Relaxed structures from a DFT study of Na on Cd's site at the Cd core of the Frank partial of interstitial type in CdTe (F-43m)

They can include metastable forms and reference structures, such as a clean host or a free molecule. Learned potentials proposed many of the starting structures, and made any amorphous part.

The defect in the dipole's cell (Cd311NaTe312, charge +1), relaxed in r2SCAN:
624
Lattice="24.1519 -24.6526 0.0031 23.9229 24.6526 -0.1369 0 0 18.5481" pbc="T T T"
Te 33.364 -8.494 -0.056
Cd 36.143 -7.975 -0.078
Cd 28.053 -7.109 -0.053
Cd 38.905 -4.863 -0.089
Te 28.118 -4.256 -0.057
Cd 30.86 -3.45 -0.076
Te 30.845 -0.547 -0.061
Te 22.631 -0.449 -0.052
Cd 25.349 0.463 -0.058
Te 25.312 3.315 -0.071
Te 33.558 3.367 -0.091
Cd 28.025 4.242 -0.089
Te 19.869 7.137 -0.071
Te 28.046 7.096 -0.098
Cd 22.593 8.01 -0.086
Te 35.952 7.981 -0.117
Cd 38.501 9.307 -0.109
Te 14.638 11.643 -0.068
Cd 17.416 12.186 -0.084
Te 27.929 -15.615 -0.029
Cd 30.619 -14.763 -0.028
Te 14.695 -12.514 0.021
Te 30.633 -11.944 -0.037
Te 22.643 -11.829 -0.029
Cd 33.402 -11.351 -0.043
Cd 17.266 -11.251 -0.005
Cd 25.311 -10.85 -0.039
Te 17.371 -8.408 -0.008
Cd 12.064 -8.162 0.019
Te 25.351 -8.009 -0.043
Cd 19.949 -7.162 -0.027
Te 12.233 -5.335 0.047
Cd 6.775 -5.107 0.011
Te 19.979 -4.302 -0.029
Cd 22.653 -3.306 -0.043
Te 6.72 -2.287 -0.001
Cd 17.064 0.311 -0.038
Te 17.021 3.326 0.012
Cd 19.749 4.253 -0.047
Te 11.857 8.559 0.017
Cd 14.696 8.772 -0.042
Cd 36.842 -0.279 0.257
Cd 11.822 5.802 0.294
Te 8.067 1.555 2.011
Cd 13.675 -1.027 2.09
Cd 45.514 2.401 2.149
Te 37.436 -9.058 2.245
Te 40.265 -5.824 2.201
Cd 43.024 -5.182 2.189
Te 16.017 -4.677 2.237
Te 43.146 -2.372 2.166
Cd 40.534 -1.41 2.162
Cd 8.062 -1.243 2.23
Te 34.822 -1.016 2.23
Te 40.559 1.389 2.188
Cd 37.775 1.831 2.186
Cd 5.363 2.391 2.187
Te 29.437 3.319 2.237
Te 12.862 4.113 2.232
Cd 32.117 4.316 2.211
Te 37.394 4.604 2.209
Cd 40.014 5.756 2.183
Te 23.964 7.08 2.236
Te 32.095 7.209 2.207
Cd 26.665 8.024 2.221
Cd 18.595 8.217 2.249
Cd 34.524 8.739 2.189
Te 26.735 10.872 2.21
Te 18.647 11.076 2.236
Te 34.681 11.573 2.193
Cd 21.379 11.858 2.224
Cd 29.399 11.9 2.199
Te 21.42 14.695 2.207
Te 29.464 14.752 2.191
Cd 24.112 15.594 2.199
Cd 16.096 16.007 2.22
Cd 32.053 15.961 2.186
Te 24.118 18.427 2.181
Cd 26.77 19.412 2.183
Cd 24.141 23.222 2.163
Te 24.216 -23.26 2.278
Te 21.387 -19.444 2.304
Te 29.197 -19.448 2.277
Cd 24.017 -18.426 2.298
Te 16.032 -16.082 2.322
Te 31.923 -15.75 2.281
Te 23.963 -15.602 2.294
Cd 18.625 -14.901 2.308
Cd 26.621 -14.638 2.285
Te 34.689 -12.352 2.302
Te 18.669 -12.07 2.307
Te 26.632 -11.809 2.285
Cd 13.294 -11.735 2.34
Cd 21.281 -10.925 2.291
Cd 29.332 -10.945 2.28
Te 21.326 -8.078 2.288
Te 29.357 -8.109 2.273
Cd 15.956 -7.534 2.28
Cd 32.108 -7.403 2.264
Cd 23.996 -7.079 2.279
Te 8.232 -5.861 2.307
Te 32.13 -4.529 2.253
Te 24.047 -4.228 2.271
Cd 34.927 -3.988 2.251
Cd 18.573 -3.396 2.292
Cd 26.752 -3.314 2.265
Te 2.853 -2.405 2.321
Te 18.517 -0.51 2.288
Te 26.766 -0.457 2.258
Cd 21.219 0.472 2.266
Cd 29.478 0.463 2.264
Te 21.17 3.334 2.271
Cd 23.904 4.228 2.253
Cd 15.65 4.591 2.255
Cd 7.692 6.095 2.279
Te 15.841 7.511 2.266
Cd 13.345 12.727 2.252
Te 13.435 -8.901 2.363
Cd 10.808 -4.6 2.362
Cd 10.537 9.475 2.369
Te 10.877 -1.76 2.455
Cd 36.853 -0.262 4.17
Te 39.028 -2.072 4.45
Cd 11.779 5.471 4.442
Cd 38.921 -4.882 4.505
Cd 44.431 -1.433 4.478
Te 3.997 1.439 4.492
Te 44.367 1.375 4.501
Cd 8.959 2.361 4.541
Te 33.572 3.396 4.527
Te 41.41 5.055 4.516
Cd 35.887 5.185 4.55
Te 28.045 7.099 4.543
Te 35.951 8.003 4.504
Cd 30.711 8.128 4.532
Cd 38.515 9.297 4.495
Te 22.688 10.864 4.543
Te 30.766 10.995 4.523
Cd 25.38 11.799 4.532
Cd 33.293 12.348 4.524
Te 25.437 14.643 4.519
Te 17.379 14.987 4.541
Cd 28.1 15.642 4.512
Cd 20.127 15.684 4.527
Te 20.146 18.505 4.514
Te 28.116 18.482 4.495
Cd 22.83 19.398 4.506
Te 22.897 22.228 4.487
Cd 25.497 -22.247 4.567
Te 25.294 -19.421 4.613
Cd 20.097 -18.521 4.638
Cd 27.933 -18.447 4.599
Te 20.017 -15.713 4.629
Te 27.92 -15.626 4.6
Cd 30.606 -14.77 4.582
Cd 22.648 -14.652 4.617
Te 14.711 -12.524 4.64
Te 30.626 -11.95 4.598
Te 22.643 -11.822 4.615
Cd 33.387 -11.325 4.621
Cd 17.268 -11.228 4.615
Cd 25.313 -10.846 4.608
Te 33.359 -8.481 4.594
Te 17.356 -8.383 4.597
Te 25.353 -8.005 4.602
Cd 36.148 -8.007 4.581
Cd 19.948 -7.175 4.607
Cd 28.055 -7.105 4.597
Cd 6.808 -5.078 4.608
Te 36.103 -5.123 4.585
Te 19.991 -4.314 4.591
Te 28.122 -4.251 4.588
Cd 14.7 -3.928 4.628
Cd 30.867 -3.457 4.582
Cd 22.662 -3.306 4.588
Te 6.837 -2.247 4.575
Cd 4.152 -1.379 4.617
Te 30.884 -0.548 4.569
Te 22.646 -0.449 4.576
Cd 17.111 0.41 4.613
Cd 25.364 0.462 4.581
Cd 33.521 0.5 4.587
Cd 41.741 2.268 4.596
Te 25.32 3.315 4.571
Te 16.975 3.367 4.574
Cd 28.031 4.246 4.562
Cd 19.73 4.255 4.581
Te 8.971 5.167 4.602
Te 19.868 7.138 4.571
Cd 22.594 8.011 4.558
Te 11.839 8.317 4.622
Cd 14.646 8.739 4.569
Te 14.599 11.607 4.579
Cd 17.382 12.152 4.554
Te 9.509 -9.468 4.657
Cd 12.037 -8.108 4.683
Te 14.589 -1.07 4.679
Te 12.145 -5.275 4.753
Te 11.704 1.763 4.938
Cd 11.553 -1.097 5.083
Cd 37.835 2.035 5.345
Te 40.24 -5.815 6.834
Cd 42.995 -5.172 6.829
Te 43.131 -2.361 6.785
Cd 40.518 -1.422 6.762
Te 35.022 -0.853 6.77
Te 7.665 1.398 6.808
Te 40.252 1.37 6.79
Cd 45.569 2.383 6.837
Te 37.39 4.423 6.805
Cd 39.916 5.756 6.794
Te 32.104 7.197 6.846
Cd 34.544 8.711 6.844
Te 34.691 11.545 6.84
Cd 29.399 11.897 6.846
Te 21.419 14.695 6.848
Te 29.456 14.748 6.836
Cd 24.111 15.599 6.836
Cd 32.037 15.968 6.843
Te 24.129 18.434 6.826
Cd 26.786 19.419 6.812
Cd 24.155 23.238 6.799
Te 24.283 -23.242 6.924
Te 29.201 -19.401 6.931
Cd 24.02 -18.427 6.933
Te 16.011 -16.082 6.95
Te 31.907 -15.707 6.914
Te 23.974 -15.601 6.934
Cd 18.607 -14.898 6.939
Cd 26.635 -14.638 6.925
Te 34.694 -12.393 6.917
Te 18.654 -12.064 6.937
Te 26.644 -11.807 6.923
Cd 21.27 -10.925 6.934
Cd 29.344 -10.931 6.918
Te 37.429 -9.053 6.914
Te 21.321 -8.077 6.928
Te 29.385 -8.09 6.911
Cd 15.985 -7.6 6.944
Cd 32.133 -7.343 6.912
Cd 23.991 -7.075 6.92
Te 16.104 -4.749 6.926
Te 32.184 -4.469 6.902
Te 24.042 -4.224 6.912
Cd 34.975 -3.833 6.891
Cd 18.62 -3.381 6.91
Cd 26.749 -3.31 6.91
Te 2.872 -2.394 6.922
Te 18.56 -0.503 6.908
Te 26.781 -0.454 6.9
Cd 29.506 0.445 6.905
Cd 21.249 0.478 6.896
Cd 5.058 2.442 6.893
Te 21.164 3.34 6.899
Te 29.45 3.307 6.872
Cd 23.9 4.23 6.888
Cd 32.133 4.302 6.863
Cd 7.711 6.153 6.91
Te 23.97 7.08 6.875
Te 15.816 7.497 6.904
Cd 26.671 8.022 6.867
Cd 18.588 8.215 6.888
Cd 10.541 9.414 6.912
Te 26.735 10.87 6.852
Te 18.639 11.072 6.876
Cd 21.373 11.856 6.859
Cd 13.34 12.734 6.905
Cd 16.088 16.016 6.856
Te 21.397 -19.458 6.957
Cd 13.304 -11.766 6.958
Te 13.451 -8.933 6.974
Te 8.171 -5.854 6.963
Cd 8.078 -1.413 6.962
Cd 15.912 4.544 6.965
Cd 10.7 -4.526 7.09
Te 12.983 4.726 7.097
Te 10.755 -1.755 7.6
Te 12.014 2.145 7.644
Cd 37.15 -0.026 8.541
Te 14.545 -0.915 8.816
Cd 9.214 2.527 8.806
Cd 38.902 -4.854 9.146
Te 39.079 -2.058 9.085
Cd 44.382 -1.417 9.124
Te 44.2 1.392 9.098
Te 41.354 5.063 9.124
Te 35.993 7.885 9.116
Cd 38.508 9.289 9.13
Te 20.14 18.533 9.15
Te 28.081 18.47 9.146
Cd 22.823 19.427 9.134
Te 22.865 22.259 9.111
Te 27.931 -15.609 9.249
Cd 30.621 -14.753 9.249
Cd 22.634 -14.664 9.249
Te 30.639 -11.934 9.239
Te 22.643 -11.83 9.248
Cd 33.407 -11.331 9.235
Cd 25.313 -10.847 9.241
Te 33.37 -8.474 9.226
Te 25.36 -8.005 9.235
Cd 36.14 -7.914 9.225
Cd 19.95 -7.163 9.248
Cd 28.062 -7.1 9.23
Te 19.982 -4.301 9.245
Te 28.138 -4.247 9.221
Cd 14.678 -3.758 9.157
Cd 30.877 -3.417 9.229
Cd 22.657 -3.304 9.234
Te 30.947 -0.528 9.199
Te 22.643 -0.446 9.223
Cd 17.063 0.31 9.236
Cd 25.367 0.46 9.221
Te 3.923 1.429 9.25
Cd 41.532 2.267 9.177
Te 25.322 3.314 9.204
Te 33.553 3.317 9.166
Cd 28.04 4.235 9.196
Cd 19.748 4.254 9.229
Cd 35.845 5.043 9.173
Te 9.056 5.267 9.218
Te 19.869 7.138 9.206
Te 28.055 7.09 9.181
Cd 22.592 8.012 9.191
Cd 30.726 8.115 9.174
Cd 14.697 8.777 9.236
Te 22.68 10.864 9.18
Te 30.773 10.985 9.162
Te 14.638 11.649 9.218
Cd 25.371 11.796 9.169
Cd 17.416 12.194 9.197
Cd 33.311 12.317 9.177
Te 25.423 14.638 9.159
Te 17.388 15.026 9.183
Cd 28.083 15.633 9.152
Cd 20.136 15.712 9.164
Cd 25.444 -22.227 9.287
Te 25.288 -19.404 9.26
Cd 20.058 -18.535 9.265
Cd 27.927 -18.428 9.252
Te 20 -15.723 9.258
Te 14.697 -12.529 9.283
Cd 17.265 -11.256 9.264
Te 9.52 -9.496 9.29
Te 17.373 -8.412 9.264
Cd 12.065 -8.168 9.304
Te 12.235 -5.341 9.326
Cd 6.77 -5.102 9.293
Te 36.075 -5.022 9.25
Te 6.713 -2.283 9.281
Cd 4.052 -1.391 9.277
Cd 33.683 0.35 9.331
Te 17.021 3.326 9.286
Te 11.859 8.561 9.293
Cd 11.826 5.803 9.568
Cd 37.704 2.069 10.053
Te 8.08 1.557 11.284
Te 43.079 -2.336 11.436
Cd 13.675 -1.032 11.363
Cd 45.418 2.37 11.444
Cd 39.927 5.759 11.444
Te 37.428 -9.027 11.534
Te 29.401 -8.069 11.547
Cd 32.153 -7.307 11.538
Te 40.228 -5.785 11.481
Cd 42.982 -5.147 11.465
Te 16.019 -4.687 11.509
Te 32.219 -4.433 11.536
Te 24.053 -4.227 11.544
Cd 26.76 -3.311 11.539
Cd 40.44 -1.415 11.492
Cd 8.066 -1.241 11.505
Te 26.798 -0.456 11.529
Cd 29.535 0.431 11.519
Cd 21.22 0.471 11.535
Te 40.208 1.391 11.506
Cd 5.38 2.398 11.46
Te 21.172 3.333 11.543
Te 29.455 3.297 11.509
Te 12.863 4.114 11.508
Cd 23.909 4.226 11.525
Cd 32.144 4.285 11.486
Te 37.377 4.462 11.495
Cd 15.652 4.591 11.529
Te 5.056 5.211 11.548
Te 23.966 7.078 11.509
Te 32.124 7.179 11.483
Te 15.843 7.511 11.54
Cd 26.668 8.019 11.496
Cd 18.596 8.222 11.524
Cd 34.615 8.618 11.476
Te 26.733 10.867 11.485
Te 18.647 11.081 11.514
Te 34.719 11.473 11.475
Cd 21.377 11.866 11.5
Cd 29.396 11.897 11.475
Cd 13.345 12.756 11.53
Te 21.414 14.704 11.485
Te 29.463 14.749 11.466
Cd 24.104 15.608 11.475
Cd 16.086 16.048 11.5
Cd 32.048 15.963 11.467
Te 24.102 18.442 11.461
Cd 26.756 19.42 11.46
Cd 24.104 23.23 11.451
Te 24.145 -23.253 11.562
Te 21.369 -19.459 11.585
Cd 23.997 -18.425 11.574
Te 16.007 -16.078 11.588
Te 31.929 -15.74 11.556
Te 23.961 -15.598 11.57
Cd 18.609 -14.906 11.58
Cd 26.62 -14.625 11.56
Te 34.692 -12.338 11.578
Te 18.663 -12.074 11.58
Cd 13.303 -11.769 11.613
Te 26.65 -11.794 11.559
Cd 21.276 -10.926 11.566
Cd 29.351 -10.908 11.554
Te 13.442 -8.93 11.636
Te 21.328 -8.079 11.562
Cd 15.957 -7.545 11.553
Cd 23.999 -7.078 11.555
Te 8.232 -5.861 11.584
Cd 10.809 -4.604 11.639
Cd 34.992 -3.632 11.579
Cd 18.573 -3.399 11.564
Te 2.82 -2.396 11.602
Te 35.146 -0.701 11.57
Te 18.517 -0.513 11.559
Cd 7.702 6.104 11.553
Cd 10.543 9.488 11.643
Te 10.879 -1.765 11.731
Na 37.577 0.737 13.548
Cd 11.785 5.478 13.716
Cd 25.497 -22.24 13.811
Cd 36.143 -7.904 13.848
Cd 38.924 -4.773 13.799
Cd 30.867 -3.431 13.847
Te 6.831 -2.241 13.844
Te 38.915 -1.992 13.761
Cd 44.342 -1.425 13.772
Te 22.645 -0.451 13.844
Cd 33.638 0.273 13.806
Cd 25.364 0.46 13.834
Te 3.994 1.444 13.752
Te 44.185 1.39 13.779
Cd 8.974 2.365 13.813
Cd 41.548 2.351 13.789
Te 25.324 3.313 13.841
Te 33.511 3.278 13.825
Te 16.975 3.365 13.847
Cd 28.042 4.234 13.824
Cd 35.809 4.944 13.835
Te 41.347 5.126 13.795
Te 19.868 7.137 13.843
Te 28.054 7.09 13.811
Te 36.009 7.802 13.802
Cd 22.594 8.01 13.829
Cd 30.724 8.116 13.791
Cd 14.65 8.744 13.841
Cd 38.511 9.252 13.784
Te 22.687 10.863 13.814
Te 30.771 10.985 13.789
Te 14.603 11.612 13.845
Cd 25.377 11.801 13.802
Cd 17.382 12.17 13.827
Cd 33.309 12.318 13.77
Te 25.434 14.644 13.787
Te 17.372 15.007 13.815
Cd 28.095 15.644 13.782
Cd 20.118 15.705 13.801
Te 20.122 18.527 13.783
Te 28.113 18.485 13.763
Cd 22.804 19.421 13.779
Te 22.827 22.254 13.766
Te 25.301 -19.414 13.876
Cd 20.068 -18.52 13.904
Cd 27.939 -18.436 13.867
Te 20.004 -15.71 13.903
Te 27.926 -15.615 13.87
Cd 30.611 -14.752 13.854
Cd 22.638 -14.651 13.89
Te 14.708 -12.56 13.92
Te 30.637 -11.931 13.87
Te 22.643 -11.82 13.888
Cd 33.397 -11.293 13.892
Cd 17.259 -11.243 13.89
Cd 25.315 -10.846 13.879
Te 9.518 -9.495 13.919
Te 17.353 -8.395 13.871
Te 33.368 -8.446 13.864
Cd 12.041 -8.124 13.95
Te 25.361 -8.005 13.874
Cd 19.943 -7.18 13.879
Cd 28.065 -7.104 13.868
Cd 6.802 -5.071 13.878
Te 36.086 -5.018 13.858
Te 19.988 -4.318 13.864
Te 28.129 -4.252 13.861
Cd 14.701 -3.936 13.899
Cd 22.659 -3.308 13.857
Cd 4.146 -1.374 13.883
Te 30.901 -0.541 13.866
Cd 17.113 0.409 13.885
Cd 19.73 4.253 13.853
Te 8.977 5.171 13.876
Te 11.843 8.324 13.894
Te 12.149 -5.289 14.024
Te 14.593 -1.078 13.95
Te 11.717 1.765 14.214
Cd 11.562 -1.094 14.356
Cd 40.43 -1.443 16.026
Cd 45.567 2.38 16.022
Te 37.429 -9.05 16.149
Te 40.225 -5.789 16.119
Cd 42.98 -5.158 16.107
Te 43.07 -2.345 16.103
Te 7.671 1.398 16.073
Te 40.187 1.362 16.091
Cd 32.128 4.303 16.139
Cd 39.901 5.758 16.135
Te 23.97 7.078 16.145
Te 32.105 7.195 16.114
Cd 26.672 8.02 16.127
Cd 34.569 8.675 16.071
Te 26.734 10.868 16.119
Te 18.64 11.072 16.142
Te 34.701 11.515 16.088
Cd 21.374 11.857 16.129
Cd 29.397 11.896 16.105
Te 21.419 14.696 16.111
Te 29.457 14.747 16.101
Cd 24.11 15.601 16.104
Cd 16.084 16.042 16.13
Cd 32.037 15.969 16.091
Te 24.127 18.436 16.082
Cd 26.784 19.419 16.08
Cd 24.148 23.238 16.053
Te 24.281 -23.241 16.159
Te 21.4 -19.458 16.204
Te 29.205 -19.398 16.198
Cd 24.022 -18.423 16.193
Te 31.909 -15.705 16.184
Te 23.977 -15.598 16.201
Cd 18.598 -14.9 16.218
Cd 26.639 -14.633 16.196
Te 34.696 -12.389 16.184
Te 18.649 -12.066 16.213
Cd 13.306 -11.778 16.231
Te 26.653 -11.8 16.195
Cd 21.266 -10.928 16.206
Cd 29.352 -10.918 16.191
Te 13.452 -8.943 16.245
Te 21.317 -8.08 16.2
Te 29.403 -8.076 16.185
Cd 15.985 -7.604 16.217
Cd 32.153 -7.309 16.186
Cd 23.987 -7.079 16.187
Te 8.172 -5.854 16.224
Te 16.103 -4.753 16.2
Te 32.217 -4.433 16.167
Te 24.034 -4.228 16.183
Cd 34.993 -3.666 16.161
Cd 18.618 -3.383 16.182
Cd 26.741 -3.317 16.173
Te 2.866 -2.394 16.185
Cd 8.081 -1.413 16.228
Te 35.15 -0.705 16.217
Te 18.558 -0.505 16.181
Te 26.75 -0.46 16.166
Cd 29.466 0.441 16.158
Cd 21.248 0.476 16.163
Cd 5.064 2.444 16.15
Te 21.164 3.338 16.17
Te 29.441 3.305 16.15
Cd 23.9 4.227 16.154
Te 37.382 4.391 16.17
Cd 15.912 4.543 16.238
Cd 7.714 6.155 16.181
Te 15.817 7.496 16.174
Cd 18.589 8.215 16.159
Cd 10.542 9.418 16.183
Cd 13.342 12.738 16.165
Te 15.997 -16.081 16.257
Cd 10.702 -4.527 16.355
Te 12.983 4.728 16.372
Te 10.756 -1.757 16.869
Te 12.014 2.148 16.921
Cd 37.84 2.023 17.66
Te 14.546 -0.912 18.091
Cd 9.208 2.525 18.081
Cd 33.48 0.44 18.233
Cd 41.693 2.246 18.296
Te 36.084 -5.087 18.441
Cd 14.677 -3.755 18.429
Te 39.028 -2.055 18.428
Cd 44.419 -1.43 18.39
Te 44.338 1.38 18.354
Te 41.405 5.041 18.398
Cd 35.858 5.156 18.422
Cd 30.714 8.126 18.429
Te 22.681 10.862 18.45
Te 30.769 10.993 18.426
Cd 25.374 11.793 18.438
Cd 33.302 12.334 18.4
Te 25.426 14.635 18.425
Te 17.393 15.017 18.442
Cd 28.087 15.63 18.42
Cd 20.142 15.702 18.433
Te 20.155 18.522 18.406
Te 28.085 18.467 18.41
Cd 22.839 19.412 18.403
Te 22.896 22.243 18.379
Cd 25.453 -22.229 18.522
Te 25.287 -19.406 18.52
Cd 20.091 -18.524 18.521
Cd 27.926 -18.434 18.519
Te 20.009 -15.716 18.528
Cd 22.643 -14.661 18.519
Te 9.515 -9.482 18.543
Cd 4.06 -1.394 18.535
Te 3.932 1.426 18.504
Te 9.052 5.265 18.493
